Relaxed structures from a DFT study of a free-standing 0.45 nm diameter [111] nanowire of OsAl (Pm-3m); 6 atoms per repeat

They can include metastable forms, forms that only their symmetry keeps from distorting, and reference structures, such as a clean host or a free molecule. Many lattices were held, and may come from another functional.

A wire (3 Al and 3 Os atoms), relaxed in PBEsol:
6
Lattice="5.192 0 0 0 13.8 0 0 -6.9 11.9512" pbc="T F F"
Al 0 3.45 4.204
Os 2.596 3.45 5.056
Os 4.327 2.654 6.435
Os 0.865 4.246 6.435
Al 1.731 1.916 6.861
Al 3.461 4.984 6.861

A wire (3 Al and 3 Os atoms, spin-polarized), relaxed in r2SCAN:
6
Lattice="5.192 0 0 0 13.8 0 0 -6.9 11.9512" pbc="T F F"
Al 0 3.45 4.217
Os 2.596 3.45 5.047
Os 4.327 2.646 6.44
Os 0.865 4.254 6.44
Al 1.73 1.927 6.855
Al 3.462 4.973 6.855
